Calculations on Na4Ba3P4 (space group Immm) with r2SCAN+rVV10 yield a Vzz(Na) of 0.47 ×10²¹ V/m², an asymmetry parameter of the electric field gradient at Na of 0.97, a Na quadrupolar coupling constant CQ (absolute value) of 1.19 MHz and a highest pure quadrupole resonance frequency of sodium of 0.679 MHz. Calculations on CaCu2F9 (space group P321) with r2SCAN yield an average electron effective mass of 29.00 m0. With r2SCAN+rVV10, we obtain for C7H4O2ClF (space group P-1) an electron effective mass at 4° from the b axis of 2.7 m0 and an electron effective mass at 3° from the normal to the bc plane of 5.2 m0. Calculations on LaCuAs2 (space group P4/nmm) with r2SCAN yield a Vzz(La) of -0.40 ×10²¹ V/m², an asymmetry parameter of the electric field gradient at La of 0.00, a La quadrupolar coupling constant CQ (absolute value) of 2.00 MHz, a highest pure quadrupole resonance frequency of lanthanum of 0.429 MHz, a Vzz(Cu) of 0.88 ×10²¹ V/m² and an asymmetry parameter of the electric field gradient at Cu of 0.00. Calculations on Fr3BrF2 (space group Immm) with r2SCAN+rVV10 yield an energy above hull (E_hull) of 39 meV per atom, a ρ of 6.01 g/cm³ and a formation energy with SOC of -2.514 eV per atom. Calculations on CsPuVS4 (space group P21/m) with HSE06 yield a computed smallest direct gap of 1.44 eV. With r2SCAN+rVV10, we obtain for C8H7N3S2 (space group P212121) a volume per atom of 10.4 Å^3/atom. Calculations on Ba2Mg(BO3)2 (space group R-3m) with r2SCAN shifted to the HSE06 gap yield a direct absorption onset at α = 1 μm⁻¹ of 7.21 eV, a computed absorption threshold measured from the band-gap energy of 0.60 eV, a direct absorption onset at α = 10 μm⁻¹ of 7.43 eV, an absorption coefficient at 589 nm from direct transitions of 0.00 per μm and a limiting efficiency of a 0.5-micrometre-thick solar cell based on the direct absorption spectrum of 0.0 %.